Simulation summary

| Formula | System | Method | Remark | Threshold defect concentration (10% decrease in lattice thermal conductivity κ_lat, 300 K) [cm^-3] | Threshold defect concentration (50% decrease in lattice thermal conductivity κ_lat, 300 K) [cm^-3] |
|---|---|---|---|---|---|
| 4H-SiC | Zr(C), 4H polytype, quasi-cubic (k) C site, charge +1, 1 unpaired electron, Zr relaxed off the site, no free-carrier scattering, averaged over directions | r2SCAN + T-matrix and Boltzmann transport | this method missed its lab check on dopants that give free carriers; the defect's scattering is probably a little low; leaves out scattering by the defect's spin or reorientation | 1.4e+18 | 2.7e+19 |